DFT results

## monoclinic Ni$_3$PdGe$_4$ [No. 6], under uniaxial strain of -1.5% in the [001] direction
DFT-PBE results
mean atomic volume: 14.6 A^3/atom

## tetragonal Bi$_2$DyO$_4$Cl [No. 123]
DFT-PBE results
net magnetic moment μ: 0.63 μB per atom

## orthorhombic Cu$_7$Pd [No. 25]
GFN1-xTB (tight binding) results
remark: without LO-TO splitting
top zone-centre optical mode: 170 cm⁻¹

## LiCuF2 [P4/mmm]
PBE+D3(BJ) results
remark: doubtful
electronic DOS in a window of about ±0.2 eV centered on the Fermi energy: 0.187 states/eV per atom

## 1T-platinum ditelluride
rev-vdW-DF2 results
remark: without LO-TO splitting
top zone-centre optical mode: 164 cm⁻¹

## hexagonal NbSeTe [No. 186]
DFT-PBE results
remark: doubtful: it includes the strain energy of another functional's geometry
formation energy from the elements: -0.61 eV/atom

## tetragonal Ni$_{12}$Co$_4$La$_7$ [No. 121]
DFT-PBE results
highest spin moment of any atom: 0.920 μB

## rhombohedral TiAl$_2$SrO$_6$ [No. 155], at 12 GPa
rigid-ion Morse (force field) results
mean atomic volume: 9.9 A^3/atom

## cubic CuCo [No. 227]
DFT-PBE results
remark: doubtful: it includes the strain energy of another functional's geometry
energy difference ΔE with respect to the R$\bar{3}$m ordered configuration: -5.625 meV per atom

## trigonal Na$_4$PNBr$_2$ [No. 156]
PET-MAD-S 1.6 (machine-learned potential) results
remark: without LO-TO splitting
top zone-centre optical mode: 1013 cm⁻¹

## CaCo2PAs [I4mm]
DFT-PBEsol results
mean atomic volume: 14.7 A^3/atom

## rhombohedral AlSc$_3$YN$_5$ [No. 160]
revPBE results
computed smallest direct gap: 1.183 eV

## orthorhombic TiNa$_4$P$_2$O$_9$ [No. 67], +2% strain along the [001] axis, no transverse cell relaxation
PET-OMAD-S (machine-learned potential) results
softest optical mode frequency at q = 0 (negative if unstable): -119.8 cm⁻¹

## Y2ScInN4 [C2/m]
DFT (LDA) results
average electron effective mass: 0.38 m_e

## orthorhombic NiFe$_2$ [No. 65]
SevenNet-l3i5 (machine-learned potential) results
mean atomic volume: 11.6 A^3/atom

## cubic Ti$_2$PbSrO$_6$ [No. 225], (001) biaxial strain, ε = +1%
MACE-MPA-0 (machine-learned potential) results
mean atomic volume: 12.6 A^3/atom